Calculated properties

Cd2B2O5 (space group P-1), C on O's site, site 2i at 0.27 0.7 0.06 / hybrid DFT (HSE06) / (−/2−) defect level above the top of the valence band 4.00 eV / (−/2−) defect level below the bottom of the conduction band 0.36 eV
CoSiSr (space group P4/nmm) / r²SCAN+rVV10 / distance between the nearest cobalt and silicon atoms 2.24 Å / distance between the nearest strontium and silicon atoms 3.17 Å
(VxRu1−x)2O5 (x = 0.875) (space group Pmmn), random mixed crystal / r²SCAN+rVV10 / enthalpy of mixing 21.5 meV atom⁻¹ / solid-solution interaction parameter W 0.688 eV per shared site / total spin moment per atom 0.00 μB/atom / theoretical density 3.74 g cm⁻³ / excess volume relative to Vegard's law -0.3 %
RbI3 (space group Pnma), Rb vacancy / r²SCAN+rVV10 with HSE06 band edges / (0/−) defect level above the top of the valence band 0.78 eV / (0/−) defect level below the bottom of the conduction band 1.80 eV
Ta3W (space group Immm), neutral W vacancy, W-rich conditions / DFT (r2SCAN) / defect formation energy 3.30 eV
(101)-oriented BaIn4Ir surface (space group Pmma), top layer half a plane of In, then Ba / DFT (r2SCAN) / vacuum work function 3.32 eV
(110)-oriented Cu2S3SiTeZn surface (space group Cm), top layer half a plane of Zn, then S, from the bulk band edges / hybrid DFT (HSE06) / ionisation energy 5.95 eV
chalcopyrite AgGaSe2 (space group I-42d), interstitial H, in the growth that favours it most / r²SCAN+rVV10 with HSE06 band edges / E_f(q = +1, EF = E_VBM) 0.82 eV / E_f(q = -1, EF = E_VBM) 3.12 eV
beta-O7P2Sn2 (space group P-1) / DFT (r2SCAN) / E above hull 0.0 meV atom⁻¹ / E_coh per atom 5.08 eV atom⁻¹ / theoretical density 3.95 g cm⁻³ / energy of formation including the spin-orbit interaction -2.055 eV atom⁻¹ [observed: O7P2Sn2 (amorphous): density = 4.009 g/cm³ (288.6 K)]
NiNb2O6 (space group P42/mnm), (100) surface, ending in 3 O over NiNb2 / r²SCAN+U / μ_loc (topmost Ni atoms) 1.68 Bohr magnetons
(100)-oriented AlCo3Ga2 surface (space group P4/mmm), top layer half a plane of Ga2Al, then 3 Co / DFT (r2SCAN) / outward relaxation of surface Ga atoms relative to the slab center -0.12 Å / outward relaxation of surface Al atoms relative to the slab center -0.16 Å
(10-10)-oriented CaIrO3 surface (space group P6322), top layer Ca, then 2 O / DFT (r2SCAN) / vacuum work function 3.34 eV